Simulation summary

| compound | space group | theory | remark | highest zone-center phonon [cm⁻¹] |
|---|---|---|---|---|
| Au2ZnSiS4 | Pc, No. 7 | PET-MAD-S 1.6 (machine-learned potential) | without LO-TO splitting | 524 |